{"compound": "Ba24AuIn16P31", "space_group": "P1", "system": "carriers: holes", "method": "HSE06", "hole mass in HSE06 without spin-orbit coupling, in the lightest direction [mₑ]": 0.86, "assured density-of-states mass of the holes in HSE06 without spin-orbit coupling [mₑ]": 2.79, "complexity factor of the holes in HSE06 without spin-orbit coupling": 1.3, "assured complexity factor of the holes in HSE06 without spin-orbit coupling": 1.3, "least vertical distance from the holes' band to the next, near its edge, in HSE06 without spin-orbit coupling [eV]": 0.61}